First-principles data

According to DFT (PBEsol), a neutral Ge interstitial in SnGe2Si2 (space group Imm2) (30-atom cell) has a N(E) within ~0.4 eV of EF of 0.242 states/eV per atom.

According to DFT (PBEsol), Cu8Sb (space group I4/mmm) has a N(E) within ~0.4 eV of EF of 0.315 states/eV per atom.

At the vdW-DF2 level, Ti3Ni(001) (space group Cmcm) (slab thickness = 8.2 Å) shows a N(E) within ~0.2 eV of EF of 1.514 states/eV per atom.

At the DFT (LDA) level, CaZnGe(11-20) (space group P-6m2) (slab thickness = 4.2 Å) (remark: doubtful: it includes the strain energy of another functional's geometry) shows a surface formation energy of 1.27 J/m2.

According to DFT (PBEsol), MoTi2Al3 (space group Pm) has a calculated bandgap of 0.00 eV.

At the MACE-MPA-0 (machine-learned potential) level, InAl4P4As (space group Imm2) shows a volume per atom of 22.2 Å³/atom.

At the rVV10 level, a free-standing 2D crystal of PbCdI4 (space group C2/m) (2-layer slab) shows a CBM depth below vacuum of 4.31 eV.

At the DFT (r2SCAN) level, a Zn substitutional on Ag (Zn_Ag) (next to 1 Ag and 11 Pt) in Pt13Ag3 (space group Amm2) (1 out of 6) shows a unit-cell parameter a of 7.928 Å, a b of 7.941 Å, a c-axis lattice parameter of 7.856 Å, an average distance from the dopant site to its 12 nearest neighbors of 2.767 Å and a ΔV/V (per-atom volumes) of -0.684 %.